First-principles data

## Hf4RhIn (P4/mmm)
PET-MAD-S 1.6 (machine-learned potential) results
Voigt–Reuss–Hill shear modulus: 43.87 GPa
Young's modulus E in the Hill approximation: 115.4 GPa
elastic tensor component C11: 164.5 GPa
elastic tensor component C12: 57.25 GPa
elastic tensor component C13: 94.19 GPa
elastic tensor component C33: 116.9 GPa

## MgBe3O4 (Cm)
PET-OMAD-S (machine-learned potential) results
Voigt–Reuss–Hill shear modulus: 85.04 GPa
Young's modulus E in the Hill approximation: 219.5 GPa
frequency of the highest optical mode at Γ in the computed cell: 865.4 cm-1
ΔE_mix vs. P63mc BeO and P63mc MgO: 134.7 meV per atom
Poisson's ratio νH in the Hill approximation: 0.290
polycrystalline longitudinal elastic wave velocity vl: 9.872 km s⁻¹

## Ir2PdZn3 (Cmmm)
PET-OMAD-S (machine-learned potential) results
Voigt–Reuss–Hill shear modulus: 76.99 GPa
Young's modulus E in the Hill approximation: 204.6 GPa
Poisson's ratio νH in the Hill approximation: 0.329
polycrystalline longitudinal elastic wave velocity vl: 4.615 km s⁻¹
polycrystalline shear wave velocity: 2.332 km s⁻¹
Debye temperature from elastic wave velocities: 327.4 K

## RbSrMg4 (F-43m)
DFT (PBEsol) results
Voigt–Reuss–Hill shear modulus: 11.70 GPa
Young's modulus E in the Hill approximation: 29.67 GPa
elastic tensor component C11: 35.34 GPa
elastic tensor component C12: 14.23 GPa
elastic tensor component C44: 12.54 GPa
Poisson's ratio νH in the Hill approximation: 0.268

## CdCo2P2 (I4/mmm)
SevenNet-l3i5 (machine-learned potential) results
Voigt–Reuss–Hill shear modulus: 34.40 GPa
Young's modulus E in the Hill approximation: 95.74 GPa
elastic tensor component C11: 223.2 GPa
elastic tensor component C12: 119.7 GPa
elastic tensor component C13: 101.6 GPa
elastic tensor component C33: 234.8 GPa

## In2Ga3Sb5 (I-4m2)
DFT (PBEsol) results
Voigt–Reuss–Hill shear modulus: 25.23 GPa
Young's modulus E in the Hill approximation: 64.27 GPa
elastic tensor component C11: 84.43 GPa
elastic tensor component C12: 21.57 GPa
elastic tensor component C13: 35.67 GPa
elastic tensor component C33: 71.46 GPa

## CsVP2 (Fd-3m)
PET-OMAD-S (machine-learned potential) results
Voigt–Reuss–Hill shear modulus: 3.94 GPa
Young's modulus E in the Hill approximation: 11.50 GPa
elastic tensor component C11: 48.83 GPa
elastic tensor component C12: 42.92 GPa
elastic tensor component C44: 4.78 GPa
Poisson's ratio νH in the Hill approximation: 0.457

## BiAsO4 (Pbcn)
PET-OMat-S (machine-learned potential) results
Voigt–Reuss–Hill shear modulus: 43.51 GPa
Young's modulus E in the Hill approximation: 115.7 GPa
Poisson's ratio νH in the Hill approximation: 0.330
polycrystalline longitudinal elastic wave velocity vl: 4.917 km s⁻¹
polycrystalline shear wave velocity: 2.478 km s⁻¹
Debye temperature from elastic wave velocities: 346.7 K

## Ta4Nb2C3 (P31m)
SevenNet-l3i5 (machine-learned potential) results
Voigt–Reuss–Hill shear modulus: 92.71 GPa
Young's modulus E in the Hill approximation: 247.2 GPa
elastic tensor component C11: 365.4 GPa
elastic tensor component C12: 157.5 GPa
elastic tensor component C13: 186.0 GPa
elastic tensor component C33: 447.6 GPa

## RbCa2O6At (R-3)
DFT (PBEsol) results
Voigt–Reuss–Hill shear modulus: 32.19 GPa
Young's modulus E in the Hill approximation: 82.17 GPa
elastic tensor component C11: 113.0 GPa
elastic tensor component C12: 47.44 GPa
elastic tensor component C13: 28.06 GPa

## Cs4AuCuAs2 (C2/m)
PET-MAD-S 1.6 (machine-learned potential) results
Voigt–Reuss–Hill shear modulus: 7.05 GPa
Young's modulus E in the Hill approximation: 18.58 GPa
Poisson's ratio νH in the Hill approximation: 0.318
polycrystalline longitudinal elastic wave velocity vl: 2.205 km s⁻¹
polycrystalline shear wave velocity: 1.139 km s⁻¹
Debye temperature from elastic wave velocities: 115.0 K

## Sn9C (R3m)
SevenNet-l3i5 (machine-learned potential) results
Voigt–Reuss–Hill shear modulus: 10.74 GPa
Young's modulus E in the Hill approximation: 29.89 GPa
elastic tensor component C11: 57.19 GPa
elastic tensor component C12: 37.83 GPa
elastic tensor component C13: 36.93 GPa
elastic tensor component C33: 78.80 GPa